First-principles data

Calculations on gaseous Sc(MeCp)2(SiH3) with ωB97X-D3(BJ) yield a dipole moment of 3.85 D.
Calculations on trisilylamine adsorbed on bare monoclinic ZrO2(-111) (molecular adsorption, coverage 0.75 nm⁻²) with r²SCAN+rVV10 (remark: at best metastable, as a reacted form is lower in r2SCAN+rVV10) yield a net Bader charge on the adsorbate of 0.16 e and a vacuum level shift on adsorption of 0.22 eV.
With HSE06 on r²SCAN+rVV10 geometries, we obtain for polar orthorhombic (Pca21) HfO2 with Y on 12.5% of the cation sites and F on 6.25% of the anion sites (stress-free, one quasi-random Hf28Y4O60F4 cell, lowest unconstrained path found for polarization reversal in 32 formula units) (remark: not checked against measurements) a switching barrier of 65.7 meV per formula unit.
Calculations on an O vacancy near the amorphous-Al2O3/bixbyite-In2O3(001) interface (5.2 Å from interface 1 on the amorphous Al2O3 side) with HISS (remark: one site in one model; the defect moves or rebonds away from this site; a nearby site is lower; a lower state of another sort isn't counted; a lower structure may be missing; the same calculation in HSE06 missed its lab check) yield a transition level above valence band of bixbyite In2O3 (+2/+1) of 2.90 eV.
With transition-state theory on rev-vdW-DF2//r²SCAN+rVV10, we obtain for the reaction [C5H7O2]* + MoF6 → F* + [C5H7O2]MoF5* at a full inhibitor layer of acetylacetone (enol) (bound by Hacac → C5H7O2* + ½ H2; 2.7 per nm²) on clean W(110) surface (supercell area 1.48 nm², p_gas = 10 Pa) (remark: not checked against measurements; each molecule is taken to wait as the bound ion; from a constrained structure, not a true saddle; its electronic state is in doubt; the adsorbed precursor is ionized, so this holds only at about one per cell; the product can fall back, so it assumes a further step that takes 1 s; with estimated vibrations) a log10 of the net rate per site in s⁻¹, ignoring competing reactions (250 °C) of -9.7, a log10 of the net rate per site in s⁻¹, ignoring competing reactions (400 °C) of -10.4 and a log10 of the net rate per site in s⁻¹, ignoring competing reactions (550 °C) of -10.8.
With PW6B95-D3(BJ)//ωB97X-D3(BJ), we obtain for the gas-phase ligand-exchange reaction Rh(CH2CHCH2)3 + Al(CH3)2Cl → Rh(CH2CHCH2)2Cl + Al(CH2CHCH2)(CH3)2 (remark: not checked against measurements) a reaction enthalpy at 298 K of 108.4 kJ/mol.
Calculations on the BF3 adsorbate on Rh(111) with optB88-vdW//rev-vdW-DF2 (remark: the same calculation in rev-vdW-DF2 missed its lab check) yield an adsorption energy (negative if bound) of -0.28 eV and a formation energy (against HF(g), BH3(g) and H2(g)) of -4.51 eV.
Calculations on the gas-phase reaction HfCl3(OEt) → HfHCl3 + MeCHO with transition-state theory on ωB97M-V//PBE0-D3(BJ) (remark: not checked against measurements; the saddle lies below the separated products) yield a log10 of the high-pressure rate constant in s⁻¹ (200 °C) of -10.5, a log10 of the high-pressure rate constant in s⁻¹ (300 °C) of -6.0 and a log10 of the high-pressure rate constant in s⁻¹ (400 °C) of -3.1.
With scalar-relativistic r²SCAN, we obtain for an isolated pair of neutral K and I atoms (lowest electronic state found) a highest occupied orbital energy (0.25 Å apart) of -3.24 eV, a highest occupied orbital energy (0.3 Å apart) of -3.84 eV, a highest occupied orbital energy (0.35 Å apart) of -4.07 eV, a highest occupied orbital energy (0.4 Å apart) of -4.27 eV, a highest occupied orbital energy (0.45 Å apart) of -4.16 eV and a highest occupied orbital energy (0.5 Å apart) of -3.56 eV.
With LAK + Boltzmann transport with a constant mean free path, we obtain for AuMg3 (P-3c1) (r2SCAN-relaxed structure) (remark: the same calculation in r2SCAN missed its lab check; a component's sign depends on the scattering that is assumed) an ordinary weak-field Hall coefficient at 295 K (negative if electron-like) (field along a) of 1.03 ×10⁻¹⁰ m³/C, an ordinary weak-field Hall coefficient at 295 K (negative if electron-like) (field along c) of -1.54 ×10⁻¹⁰ m³/C and an ordinary weak-field Hall coefficient at 295 K (negative if electron-like) (averaged over directions) of 0.177 ×10⁻¹⁰ m³/C.
Calculations on the gas-phase dissociative electron attachment e⁻ + InBr3(NCMe) → InBr2(NCMe) + Br⁻ (NCMe: acetonitrile) with r²SCAN-D4//ωB97X-D3(BJ) (remark: not checked against measurements) yield a thermochemical threshold energy at 0 K of 0.05 eV.
With r²SCAN, we obtain for a doubly H-occupied O vacancy in amorphous indium gallium oxide (In/Ga = 1/2) (mean across sites) (remark: a learned potential made the glass; not checked against measurements) a reaction energy per H of filling the vacancy from H2 gas (negative if favourable) (charge 0 when empty and 0 when filled, Fermi level at the conduction band minimum) of 0.12 eV and a reaction energy per H of filling the vacancy from H2 gas (negative if favourable) (charge +2 when empty and 0 when filled, Fermi level at the conduction band minimum) of 0.24 eV.
Calculations on gaseous GaEt3(thf) (thf: tetrahydrofuran) with PBE0-D3(BJ) yield a dipole moment of 4.46 D, a HOMO energy of -6.19 eV, a theoretical HOMO-LUMO gap of 5.79 eV, a zero-point energy of 821.5 kJ/mol, a standard entropy at 298 K of 571 J/(mol K) and a harmonic wavenumber of the strongest infrared band of 3019 cm-1.
Calculations on the gas-phase oxidative addition Ir(EtCp) + HCl → IrH(EtCp)Cl with r²SCAN-D4//ωB97X-D3(BJ) (remark: the same calculation in ωB97M-V missed its lab check on transition metals' reaction enthalpies; strong spin-orbit coupling is left out) yield a reaction enthalpy at 298 K of -355.8 kJ/mol.
With HSE06 on r²SCAN geometries, we obtain for an O atom (bonded to 4 Zn; 3.48 Å from the defect) at an O vacancy (charge +2; the missing O was bonded to 1 Ga and 2 Zn; nearest metals Zn at 1.9 Å, Zn at 2.1 Å, Ga at 2.6 Å, Ga at 3.1 Å and Zn at 3.2 Å) in amorphous mixed oxide of indium, gallium and zinc in the atomic proportions 1:1:2 (remark: such values missed their lab check; a learned potential made the glass) a quadrupole coupling C_Q of ¹⁷O of -1.76 MHz.
Calculations on vapor-phase BH3 addition to WOCl4 producing WH(BH2O)Cl4 with PBE0-D3(BJ)//ωB97X-D3(BJ) (remark: not checked against measurements) yield a transition-state enthalpy at 298 K (relative to the separated reactants, singlet path, step 1 of 2) of -5.0 kJ/mol.
With RPBE//rev-vdW-DF2, we obtain for the reaction CH2CNCH2* → CH2N* + CH2C* on Al/Rh-terminated RhAl(110) an activation barrier from the adsorbed reactant of 1.08 eV.
With r²SCAN+rVV10, we obtain for an O atom (bonded to C and Si; one of 3 alike) of gaseous tris(tert-butoxy)(hydroxy)silane (Si(OH)(OtBu)3) (isolated molecule) a bond length O-C of 1.44 Å and a bond length O-Si of 1.62 Å.
With PBEsol + Landauer transport, we obtain for interstitial C at the asymmetric 52.2° grain boundary (3 -4 0)/(2 -11 10) (Σ75) in fcc Ir (site ranked 3 of 160 from the most stable by a learned potential, 0.9 solute atoms per nm²) (remark: the same calculation in r2SCAN missed its lab check on pure metals' clean boundaries) a specific resistance added to the clean boundary's of 0.002 fΩ m², a specific resistance of 0.574 fΩ m², a mean electron reflection probability (incident from the (3 -4 0) grain) of 54.3 %, a mean electron reflection probability (incident from the (2 -11 10) grain) of 53.7 % and a Landauer conductance per area of 0.9402 ×10¹⁵ S/m².
With transition-state theory on HSE06-D3(BJ)//r²SCAN+rVV10, we obtain for the reaction O-H* + Si(nPr)(OMe)3 → O-Si(nPr)(OMe)2* + MeOH (Si(nPr)(OMe)3 = trimethoxy(propyl)silane) on amorphous WO3 with an OH density of 4.1 nm⁻², as a model of native W oxide (supercell area 1.46 nm², p_gas = 10 Pa) (remark: r2SCAN+rVV10 missed its lab check on sticking probabilities; a higher saddle may lie on the way; an upper limit; no saddle was found; one patch of a glass that a learned potential made) a log10 of the net rate per site in s⁻¹, ignoring competing reactions (150 °C) of 4.3, a log10 of the net rate per site in s⁻¹, ignoring competing reactions (250 °C) of 4.3, a log10 of the net rate per site in s⁻¹, ignoring competing reactions (350 °C) of 4.2 and a log10 of the net rate per site in s⁻¹, ignoring competing reactions (450 °C) of 4.2.
Calculations on an O vacancy with added SH near the interface of amorphous HfO2 on amorphous In2O3 (0.6 Å into the amorphous In2O3 from interface 1) with HISS (remark: one site in one model; a metastable level in HSE06; the glass itself may hold the carrier; the passivant doesn't stay bonded at the defect; the same calculation in HSE06 missed its lab check) yield a transition level above valence band of amorphous In2O3 (+2/+1) of 0.99 eV.
Calculations on an isolated pair of neutral C and Xe atoms (lowest electronic state found, relative to the separate atoms) with scalar-relativistic r²SCAN (remark: not checked against measurements) yield an interaction energy (0.45 Å apart) of 942.9 eV, an interaction energy (0.5 Å apart) of 706.8 eV, an interaction energy (0.6 Å apart) of 409.6 eV, an interaction energy (0.7 Å apart) of 250.1 eV, an interaction energy (0.8 Å apart) of 161.9 eV and an interaction energy (0.9 Å apart) of 108.0 eV.
With r²SCAN, we obtain for an O atom (bonded to 2 In and 1 Zn; 3.53 Å from the defect) at an O vacancy (charge 0; the missing O was bonded to 1 In, 1 Ga and 2 Zn; nearest metals Zn at 1.7 Å, Ga at 1.8 Å, Zn at 2.3 Å, In at 2.4 Å and Zn at 2.9 Å) in a-InGaZnO4 model prepared by cooling at 3 K/ps (remark: such values missed their lab check; a learned potential made the glass) a quadrupole coupling C_Q of ¹⁷O of 4.09 MHz and a field-gradient asymmetry η of 0.66.
Calculations on the reaction Rh(Cp)* → Rh* + (Cp)* on Si-terminated MnP-type RhSi(011) (axes b < a < c) with RPBE//rev-vdW-DF2 (remark: DFT didn't follow the whole path) yield an activation barrier from the adsorbed reactant of 2.06 eV.
Calculations on the gas-phase dissociation SnCl2(OiPr) → SnCl(OiPr) + Cl with B2GP-PLYP-D3(BJ)//ωB97X-D3(BJ) (remark: not checked against measurements) yield a bond dissociation energy at 0 K of 1.70 eV.
With DD-PBE0, we obtain for O interstitial in amorphous In-Zn-O (In:Zn = 1:3) (at a site where it rests at charge 0 as a peroxide ion, with O bonded to Zn at 1.94 Å, Zn at 2.08 Å, Zn at 2.15 Å, and O bonded to Zn at 1.99 Å, Zn at 2.14 Å, Zn at 2.29 Å, Fermi level at the conduction band minimum, against ½O2) (remark: a learned potential made the glass; not checked against measurements, and a related check on crystals missed; a single hole may be bound too weakly; one site in one model; includes a lasting rearrangement of the glass; a lower form of another sort isn't counted) a formation energy (charge -1) of 0.75 eV.
Calculations on H_i close to the Si(110)–SiO2 boundary (Δz = 0.0 Å into Si from interface 2, 1 O bonded in the +1 state, 1 Si in the -1 state) with r²SCAN (remark: one site in one model; shallow levels aren't counted; its depth differs with its charge) yield a stable charge with the Fermi level at the VBM of Si of 1 e and a stable charge with the Fermi level at the CBM of Si of -1 e.
With r²SCAN, we obtain for an O atom (bonded to 2 In, 1 Ga and 1 Zn; 2.61 Å from the defect) at an O vacancy holding one H (charge -1; as H on metal; the missing O was bonded to 1 In, 1 Ga and 1 Zn; nearest metals Ga at 1.4 Å, In at 1.8 Å, Zn at 2.2 Å, In at 3.2 Å and Zn at 3.3 Å) in amorphous mixed oxide of indium, gallium and zinc in the atomic proportions 4:2:3 (remark: not checked against measurements; a learned potential made the glass; it may ionize in a larger cell; metals trap two of the electrons, and in HSE06 such forms are almost never as stable as charge +1; without the cell's charged background, about 0.2 eV higher per unit of positive charge; with the core hole its sign may differ) an initial-state O 1s binding-energy shift (relative to its element's mean in the defect-free film) of 0.24 eV and an initial-state O 1s binding-energy shift (relative to the same atom without the defect) of -0.27 eV.
With rev-vdW-DF2 on r²SCAN+rVV10 geometries, we obtain for the reaction B-O + HF → B-F + H-O of one molecule with one B-O bond in Si28B6P4O75 model of BPSG with three B and two P for every 14 Si (for the bond with the lowest-energy transition state found) (remark: barely checked against measurements; the glass is a bond-switching model; probably about 0.2 eV too low, to judge by coupled cluster on molecules; the molecule may have easier ways to react; the attacked bond doesn't fully break) an activation barrier (from the molecule's lowest state beside the bond) of 0.95 eV.
With LDA, we obtain for polar orthorhombic (Pca21) HfO2 with Sr on 3.12% of the cation sites and compensating vacancies on 1.56% of the O sites (film orientation (001), biaxial strain -2%, alloy model: one Hf31SrO63 SQS, domain state: single, tensor axes: 1 = long axis, 3 = P direction from the fluorite reference) (remark: not checked against measurements) a piezoelectric constant e33 of -1.01 C/m², a piezoelectric constant e31 of -0.67 C/m², a piezoelectric constant e32 of -1.55 C/m², a piezoelectric constant e15 of 0.01 C/m² and a piezoelectric constant e24 of 0.75 C/m².
With r²SCAN+rVV10, we obtain for the ligand transfer F* + HCl → Cl* + HF, which hands Cl to a top Al atom (originally bonded to 5 F) on α-AlF3(11-20) (1.39 nm² cell) (remark: this method missed its lab check on barriers; a lower path may exist) an activation barrier (from the adsorbed state) of 0.46 eV, a transition-state energy (relative to the separated reactants) of -0.39 eV, a reverse barrier (from the adsorbed products) of 0.64 eV and an overall barrier (largest rise from any state to a later one, desorption included) of 1.31 eV.
With rev-vdW-DF2, we obtain for adsorbed N atom on CN-precovered Mo(110), CN precoverage 5.3 × 10¹⁴ cm⁻² (A = 1.12 nm²) (remark: the layer rearranges into a higher form than its reference, and a lower one may exist) a net Bader charge on the adsorbate of -1.27 e, a work function change on adsorption of 0.16 eV and a highest harmonic wavenumber of the adsorbate of 539 cm-1.